Simulation summary

Crystal & Space group & System & Method & Result \\
\hline
Zn2CdHgS3Se & Amm2 & +1.5% biaxial strain in the (100) plane & DFT-HSE06 & maximum first-shell Hg–neighbour separation r_max 2.587 Å; ε⊥ (normal to the (100) plane) -1.232 % \\
HgPtCl6 & C2/m & -3% [001] uniaxial strain & HSE06+D3 & maximum first-shell Hg–neighbour separation r_max 2.874 Å; mean lateral strain ε_lat 0.924 % \\
ordered Mg0.2Hg0.8S0.2Te0.8 & Imm2 & - & DFT-r2SCAN & maximum first-shell Hg–neighbour separation r_max 2.845 Å \\
ordered Cs0.5Rb0.5TlHgS2 & P2 & (001) in-plane biaxial strain of +0.5% & DFT-r2SCAN & maximum first-shell Hg–neighbour separation r_max 2.342 Å \\
HgGaAlS3Se & P1 & (010) in-plane biaxial strain of -1% & DFT-r2SCAN & maximum first-shell Hg–neighbour separation r_max 2.635 Å; ε⊥ (normal to the (010) plane) 0.865 % \\
ordered Zn1.5Hg0.5WO4 & P1 & -2.4% [001] uniaxial strain & DFT-r2SCAN & maximum first-shell Hg–neighbour separation r_max 2.434 Å; mean lateral strain ε_lat 0.604 % \\
HgSnSe & Cmme & (001) in-plane biaxial strain of -1% & r2SCAN+rVV10 & maximum first-shell Hg–neighbour separation r_max 3.533 Å; ε⊥ (normal to the (001) plane) 0.307 % \\
Zn2HgAsI3 & Pm & (010) in-plane biaxial strain of +0.8% & DFT-HSE06 & maximum first-shell Hg–neighbour separation r_max 2.510 Å; ε⊥ (normal to the (010) plane) -0.245 % \\
orthorhombic mercuric oxide & - & (001) in-plane biaxial strain of +2% & HSE06+D3 & maximum first-shell Hg–neighbour separation r_max 2.031 Å; ε⊥ (normal to the (001) plane) -1.671 % \\
ordered Mg0.5Cd0.25Hg0.25Se & Pm & (100) in-plane biaxial strain of +1% & DFT-r2SCAN & maximum first-shell Hg–neighbour separation r_max 3.198 Å; ε⊥ (normal to the (100) plane) -0.841 % \\
Hg4CdSe2Te3 & Imm2 & +1% biaxial strain in the (010) plane & DFT-r2SCAN & maximum first-shell Hg–neighbour separation r_max 2.844 Å; ε⊥ (normal to the (010) plane) -0.955 % \\
ordered HgBr1.5I0.5 & Cm & pressurized to 2 GPa & HSE06+D3 & maximum first-shell Hg–neighbour separation r_max 2.656 Å; relative change in volume ΔV/V0 -16.92 % \\
Ag2HgSnS2Se2 & Fmm2 & (001) in-plane biaxial strain of -2.4% & DFT-r2SCAN & maximum first-shell Hg–neighbour separation r_max 2.658 Å; ε⊥ (normal to the (001) plane) 3.432 % \\
HgCd3O4 & Pmmm & +3% uniaxial strain along [010] & DFT-r2SCAN & maximum first-shell Hg–neighbour separation r_max 2.431 Å; mean lateral strain ε_lat -1.039 % \\
CdZn3Hg2S5Se & Cm & +3.6% biaxial strain in the (001) plane & DFT-HSE06 & maximum first-shell Hg–neighbour separation r_max 2.657 Å; ε⊥ (normal to the (001) plane) -2.666 % \\